Simulation summary

HfSi by thermal ALD from HfBr4 (first pulse), SiCl4 (second pulse) and H2 (third pulse) on the Si-terminated HfSi(210) surface (axes b < c < a), doses: 10 Pa for 2 s then 100 Pa for 10 s then 100 Pa for 10 s, with 5 s purges; a mean-field microkinetic model on rev-vdW-DF2 (worse than guessing on published processes) (remark: this model missed its lab check; some by-products' volatility is assumed; no growth of HfSi; that may be false, as this functional puts deposition too far uphill; not yet steady); net Hf growth per cycle (300 °C) 0.00 atoms/nm²; net Si growth per cycle (300 °C) 0.0062 atoms/nm²; net Hf growth per cycle (400 °C) 0.0065 atoms/nm²; net Si growth per cycle (400 °C) 0.055 atoms/nm²